r2SCAN meta-GGA gives tetragonal ordered Ga₀.₅Al₀.₅Sb (space group P4̄m2) a unit-cell parameter a of 4.354 Å and a unit-cell parameter c of 18.46 Å. DFT (PBEsol) predicts that a neutral Sc-on-Sb antisite in Sc3C2Sb (space group P63/mmc) (36-atom cell) has a density of states within about 0.4 eV of the Fermi energy of 0.536 states/eV per atom. r2SCAN meta-GGA gives a film, in (100) orientation, of NiPdCaP₂ (~8 Å thick, outermost Ca replaced by Ba) a density of states within about 0.2 eV of the Fermi energy of 0.393 states/eV per atom. r2SCAN meta-GGA gives monoclinic Au₅Ta (space group C2/m) a volume of 17.6 Å³/atom.